First-principles data

MACE-MPA-0 (machine-learned potential) run on YLaSi2 [Pmc21] finished: shear modulus (Hill average) = 46.53 GPa, Young's modulus (Hill average) = 114.4 GPa, Poisson's ratio (Hill average) = 0.230, longitudinal speed of sound in a polycrystal = 5.157 km/s, transverse speed of sound in a polycrystal = 3.055 km/s, elastic Debye temperature = 351.0 K
r²SCAN run on orthorhombic Nb₃VSn₂ [Amm2] finished: calculated band gap = 0.0 eV